Simulation summary

Ag_Co in CoO2Pt delafossite (1 out of 7) was studied in DFT-PBEsol, where its substitution energy E_sub equals 4.36 eV. Sb substituting for Ge (next to 4 Ge) in Ge3C (P-3m1) (1 in 24) was studied in PBE+D3(BJ), where its density of states within about 0.4 eV of the Fermi energy equals 0.186 states/eV per atom. Within WC, monoclinic ordered Mg0.5Cd0.5Te (Cm) is found to have a cell volume per atom of 34.2 Å^3/atom. A free-standing 2D crystal of 3R-molybdenum disulfide (R3m) (3L) was studied in HSE06@PBE (remark: doubtful), where its conduction band minimum below the vacuum level equals 3.87 eV. Measurements on MoS2 (P63/mmc) find an electron affinity of 4 eV. Within DFT-PBEsol, the (110) surface of tetragonal NiPtSi2 (P4mm) (4.6 Å thick film) is found to have an average nearest-neighbor distance of 2.335 Å, a distance between the top and bottom atomic planes of the slab of 2.581 Å and a shortest interatomic distance of 2.274 Å. A free-standing 2D crystal of hexagonal germanium carbide (P6_3/mmc) (5L) was studied in DFT (LDA), where its energy of cleavage equals 0.21 J m⁻². Within MACE-MPA-0 (machine-learned potential), Ge substituting for P in Al2NP (P3m1) (1 in 9) is found to have a substitution energy E_sub of 2.00 eV. monoclinic BiS3Sb3Te3 (Cm) was studied in PBE+D3(BJ), where its lattice parameter a equals 19.22 Å, its b lattice parameter equals 4.110 Å, its unit-cell edge length c equals 7.084 Å, its ρ_calc equals 6.306 g/cm3, its average nearest-neighbor distance equals 2.853 Å and its conventional unit cell angle β equals 97.47 degrees. The (11-20) surface of trigonal AlAs2Ga2P (P3m1) (6.0 Å thick film) was studied in DFT-PBE, where its average nearest-neighbor distance equals 2.416 Å, its distance between the top and bottom atomic planes of the slab equals 4.564 Å and its shortest interatomic distance equals 2.339 Å. Within PBE+D3(BJ), Vac_Sn^× in trigonal ordered Sn0.25Si0.75C (P3m1) (supercell size: 32 atoms, reference: pure elements) (remark: doubtful: it includes the strain energy of another functional's geometry) is found to have a formation enthalpy of 3.80 eV. A neutral N vacancy (next to 3 Si) in Ge3Si3N8 (P-6) (28-atom cell) was studied in RPBE (remark: doubtful), where its total magnetic moment per cell equals 1 μ_B. Within HSE06@PBE, cubic perovskite RbZnF3 (Pm-3m) is found to have a calculated widest band gap in the vicinity of the Fermi level of 6.271 eV and a calculated gap between the highest occupied and lowest unoccupied levels of 6.271 eV. Within DFT-PBEsol, the (110) surface of B2 iron rhodium (6.3 Å thick film) is found to have a net magnetic moment μ of 2.11 Bohr magnetons per atom. Within DFT-PBEsol, the (100) surface of monoclinic AlNbO4 (C2/m) (5.8 Å film) is found to have a calculated lowest direct band-gap energy E_dir of 3.881 eV. C substituting for N (next to 3 Al and 1 Ga) in Ga2AlN3 (P3m1) (1 in 12) was studied in PBE+D3 (remark: doubtful: the moment doesn't fit the electron count, so bands are partly filled on this k-mesh), where its total magnetic moment per cell equals 0.548 μ_B and its largest atomic spin magnetic moment equals 0.100 μ_B. Within PET-OMat-S (machine-learned potential), monoclinic C3HfN5Zr7 (Cm) is found to have a heat of formation of -1.53 eV per atom. Within DFT-r2SCAN, the (100) surface of orthorhombic BiNiP (Pca2_1) (12.0 Å thick film) is found to have an electron work function of 4.24 eV. A film with its surfaces parallel to the (110) planes of aluminum nitride (~11 Å thick, outermost Al replaced by B) was studied in HSE06@PBE, where its E_vac − E_VBM equals 7.35 eV. O_i^× in L12 Pd3Ti (Ti-rich case, periodic cell with 32 atoms) was studied in SevenNet-0 (machine-learned potential), where its formation enthalpy equals -0.55 eV. The (11-20) surface of In2GaAl2P5 (R3m) (8.0 Å film) was studied in DFT (LDA), where its E_vac − E_VBM equals 5.66 eV. Within PET-OMat-S (machine-learned potential), the (010) surface of orthorhombic CoFe3NiPd (Amm2) (3.6 Å thick film) is found to have a surface energy σ of 2.10 J m⁻². trigonal Ge3SiSn2 (P3m1) was studied in DFT-PBEsol, where its density of states within about 0.4 eV of the Fermi energy equals 0.088 states/eV per atom. Within optB88-vdW, the (11-20) surface of rhombohedral ordered Sn0.25Si0.25Ge0.5 (R3m) (H-capped slab of thickness 6.2 Å) is found to have an E_vac − E_VBM of 4.59 eV. Within MACE-MPA-0 (machine-learned potential), orthorhombic ordered In0.75Al0.25Sb0.75P0.25 (Pmm2) is found to have a cell volume per atom of 31.4 Å^3/atom.